{"compound": "the transition state for diffusion of N into the Mo(111) surface", "system": "the most weakly bound atom of an adsorbed layer of 9.7 N atoms/nm² (5 per cell), with the others left on the surface, between its most stable site up to 2.15 Å deep and that 2.15 to 4.3 Å deep", "method": "rev-vdW-DF2", "remark": "the layer reconstructs the surface, and other reconstructions may be lower; a whole plane shifted sideways, so it may depend on the slab's size; the saddle leads to a state with another adatom moved", "height of N above the clean surface's top atoms [Å]": -1.89, "distance from N to the nearest Mo [Å]": 1.97, "distance from N to the nearest other N of the layer [Å]": 2.96, "Bader charge of N [e]": -1.33}